First-principles data

Gd$_{2}$ZnTiO$_{6}$ (space group P2$_{1}$/c); r²SCAN+U+rVV10; shear modulus 79 GPa; Young's modulus 207 GPa
CoZr$_{32}$Te$_{31}$ (space group Cm); r²SCAN (remark: the magnetic order is undecided); magnetic moment 0.01 μB per atom
Ga$_{4}$AsP$_{3}$ (space group P-43m); DD-r²SCANH with spin-orbit coupling; excess of the least direct gap over the band gap by DD-r2SCANH 0.00 eV
M-type LuTaO4 (space group C2/c); HSE; calculated least direct gap 5.91 eV; density 9.78 g/cm³; energy above competing phases 8 meV/atom; vs experiment: LuTaO4 (phase not stated): density = 9.75 g/cm³
HfTi$_{5}$C$_{4}$ (space group C2/m), (110) slab; r²SCAN; work function 3.66 eV
Sr$_{3}$Ga$_{2}$O$_{6}$ (space group R-3c), (01-12) slab; r²SCAN; surface energy 0.99 J/m²
ZrTi$_{7}$V$_{16}$O$_{56}$ (space group R-3); r²SCAN; shear modulus 37 GPa; Young's modulus 70 GPa
Hf$_{3}$Co$_{2}$In$_{3}$ (space group P-62m); r²SCAN; bulk modulus 123 GPa
CaGaAlSe$_{4}$ (space group P4/nbm); DD-r²SCANH with spin-orbit coupling; excess of the least direct gap over the band gap by DD-r2SCANH 0.08 eV
Ba$_{2}$TiO$_{4}$ (space group I4/mmm), ion: Cu, by: interstitial, directions: 1; HSE06 (on a learned potential's structures, which DFT didn't relax again where its forces were small, with any size correction from that potential's own relaxations, and in HSE06's lattice); migration barrier for interstitial Cu along the easiest path, by HSE06 0.435 eV
CdGeAsP (space group I2$_{1}$2$_{1}$2$_{1}$), (110) slab; r²SCAN+rVV10; semilocal electron affinity 4.44 eV; semilocal ionisation energy 5.16 eV
YMnW$_{2}$O$_{8}$ (space group P2); r²SCAN+U; shear modulus 65 GPa; Young's modulus 169 GPa